First-principles data

Compound & Space group & Case & Functional & min. optical phonon freq. at Γ (imag. as negative) [cm⁻¹] \\
\hline
GeSi3 & P2/m & +1.6% biaxial strain in the (001) plane & Tersoff (force field) & 129.7 \\
Sb₂S₃ (antimony trisulfide) & Pnma, No. 62 & +1.5% strain along [010], no Poisson relaxation & CHGNet 0.3.0+D3(BJ) (machine-learned potential) & -36.52 \\
C15 Mo₂Zr & Fd-3m, No. 227 & biaxial ε_∥ = +1.6%, (001) plane & EAM (force field) & 118.6 \\
rutile tin dioxide & - & under +2.4% shear between [001] and [100] & MACE-MPA-0 (machine-learned potential) & 112.1 \\